DFT results

crystal & symmetry & system & method & remark & result \\
\hline
3R-MoS2 & R3m & electrons & PBEsol on HSE06 bands + spin-orbit coupling & The mobility isn't shown to be converged with the carriers' mesh of wavevectors; Its two meshes differ by a factor of 1.5 or more, so the mobility and what follows from it may be far off; The power factor isn't converged with the carriers' mesh of wavevectors & effective density of states (300 K) 11 ×10¹⁹ per cm³; modelled thermopower at 300 K for a carrier density of 1 × 10¹⁸ cm⁻³ -560 μV K⁻¹; PF_max (model, 300 K) 84 μW/(cm K²); high-frequency dielectric constant 11.0; static dielectric constant 11.1 \\
alpha-tin selenide & Pnma & hole carriers & PBEsol on HSE06 bands + spin-orbit coupling & The mobility isn't shown to be converged with the carriers' mesh of wavevectors; Its two meshes differ by a factor of 1.5 or more, so the mobility and what follows from it may be far off & effective density of states (300 K) 2.5 ×10¹⁹ per cm³; modelled thermopower at 300 K for a carrier density of 1 × 10¹⁸ cm⁻³ 460 μV K⁻¹; PF_max (model, 300 K) 21 μW/(cm K²); high-frequency dielectric constant 15.5; static dielectric constant 31.3; ħω_max 23 meV \\